Simulation summary

formula, space group, case, functional, remark, "solution energy (Nb-rich, Zr from bulk Zr) [eV]", "solution energy (N-rich, Zr from bulk Zr) [eV]"
Nb2N, "P-31m, no. 162", "Zr-on-Nb substitution, element-rich limits at μi = μi(pure element) or where a vacancy formation energy reaches zero, other compounds neglected", optB86b-vdW on r2SCAN geometries, not checked against measurements, -0.55, -2.13